* tetragonal AgGaS$_2$, +2% (001) biaxial strain, out-of-plane dimension fixed: PET-OMAD-S (machine-learned potential) energy difference ΔE with respect to the unstrained lattice 7.617 meV/atom, average in-plane stress (tensile positive) 2.756 GPa
* Cd$_3$ZnSe$_4$ (Pm, monoclinic), under uniaxial strain of +0.8% in the [100] direction: LDA hole eff. mass (directional harmonic avg.) 0.153 m_0, energy difference ΔE with respect to the unstrained lattice 0.380 meV/atom, uniaxial stress (tension positive) 0.596 GPa
* chalcopyrite MgSiP$_2$: PBE hole eff. mass (directional harmonic avg.) 0.344 m_0
* Zr$_3$Nb$_3$C$_2$N$_4$ (P4mm, tetragonal), (001) plane strained biaxially by -1.5%: PET-MAD-S 1.6 (machine-learned potential) volume per atom 11.5 Å³/atom
* rutile-type VF$_2$, +1% (001) biaxial strain, out-of-plane dimension fixed: mBJ hole eff. mass (directional harmonic avg.) 4.707 m_0, largest local spin magnetic moment μ$_{spin}$ 2.761 μB
* Cr$_3$MnTe$_4$ (P2/m, monoclinic): LDA (remark: doubtful: it includes the strain energy of another functional's geometry) enthalpy of formation 0.19 eV/atom
* Ge$_2$V$_2$Te$_5$ (P$\bar{3}$m1, trigonal), ordered, space group P$\bar{3}$m1, 0% unlike pairs: PBEsol (remark: doubtful: it includes the strain energy of another functional's geometry) enthalpy of formation -0.03 eV/atom
* zinc-blende AlP: GFN1-xTB (tight binding) Hill shear modulus 38.01 GPa, polycrystalline Young's modulus (Hill) 96.73 GPa, E − E$_{WZ}$ -5.17 meV/atom, polycrystalline Poisson's ratio ν (Hill average) 0.272, empirical-model Hv 5.740 GPa, polycrystalline longitudinal sound velocity 7.370 km s⁻¹ [observed: microindentation hardness = 5.5 GPa]
* PtCrO$_2$ (C2/m, monoclinic): SevenNet-l3i5 (machine-learned potential) (remark: doubtful) volume per atom 11.7 Å³/atom
* MgZnSn$_2$O$_6$ (R3, rhombohedral): rigid-ion Morse (force field) Hill shear modulus 64.35 GPa, polycrystalline Young's modulus (Hill) 168.8 GPa, stiffness matrix element C11 288.2 GPa, stiffness matrix element C12 115.1 GPa, stiffness matrix element C13 81.43 GPa, stiffness matrix element C33 228.0 GPa
* TiTaWN$_3$ (Pm, monoclinic): WC electronic DOS in a window of about ±0.4 eV centered on the Fermi energy 0.211 states/eV per atom
* VCuI$_2$H (P2/m, monoclinic), in the VCuI$_2$F lattice: LDA computed E$_g$ 0.00 eV
* MoFeB$_8$ (C2/m, monoclinic): PBE+rVV10L (remark: doubtful: it includes the strain energy of another functional's geometry) enthalpy of formation -0.15 eV/atom
* CaGaSnH (P3m1): HSE06 computed E$_g$ 0.63 eV
* SnGeS$_2$ (P2$_1$/m, monoclinic), in the SnGeSe$_2$ lattice: HSE06@PBE computed E$_g$^dir 1.887 eV
* AgS$_4$I (I4$_1$/a, tetragonal): PBEsol electronic DOS in a window of about ±0.4 eV centered on the Fermi energy 0.630 states/eV per atom
* Ge$_2$SbScTe$_5$ (P3m1, trigonal): PBE0 computed E$_g$^dir 1.264 eV
* HfTiO$_4$ (R$\bar{3}$m, rhombohedral): PBEsol theoretical density 8.118 g/cm³, mean nearest-neighbour distance 2.088 Å, lattice constant a 3.500 Å, unit-cell parameter c 16.80 Å, ⟨d$_{NN}$⟩ (Ti site, 8-fold coordination) 2.098 Å [observed: HfTiO4 (Pbcn): density = 7.21 g/cm³]
* Y$_2$AuO$_4$ (I4/mmm, tetragonal): MACE-MPA-0 (machine-learned potential) volume per atom 14.0 Å³/atom
* InGa5As5Sb (P3m1), -1.2% biaxial strain in the (0001) plane: LDA energy difference ΔE with respect to the unstrained lattice 3.488 meV/atom, average in-plane stress (tensile positive) -1.872 GPa
* Mn2SbBi (P-6m2): PBE lattice constant a 4.200 Å, unit-cell parameter c 5.716 Å, theoretical density 8.378 g/cm³, mean nearest-neighbour distance 2.788 Å
* MgGeN2 (P3m1): PBE (remark: without LO-TO splitting) highest phonon wavenumber at q = 0 (without LO–TO splitting) 791 cm-1
* Co$_2$AgCu (R3m, rhombohedral): EAM (force field) (remark: without LO-TO splitting) highest phonon wavenumber at q = 0 (without LO–TO splitting) 281 cm-1
* zinc-blende SiGe: AM05 volume per atom 21.5 Å³/atom